Computed values

A C atom (bonded to O, and to Ir of the surface) of intact adsorbed CO on 0.25 ML O(fcc)/Ir(111)-(2×2) (coverage 0.98 per nm²) was studied in r2SCAN ΔSCF on r2SCAN+rVV10 geometries, where its C 1s XPS peak position on a Fermi-referenced binding-energy scale calibrated with one measured line equals 286.08 eV. the reaction PH* → H* + P* on Co(0001) was studied in harmonic transition-state theory on optB88-vdW//rev-vdW-DF2 (remark: the same calculation in rev-vdW-DF2 missed its lab check on barriers; the path may rise further; only an estimate, as no saddle converged), where its log10 of the forward rate constant in s⁻¹ at 200 °C equals 11.6, its log10 of the forward rate constant in s⁻¹ at 300 °C equals 11.9, its log10 of the forward rate constant in s⁻¹ at 400 °C equals 12.1 and its log10 of the reverse reaction rate per site in s⁻¹ at unit coverages and 300 °C equals 7.2.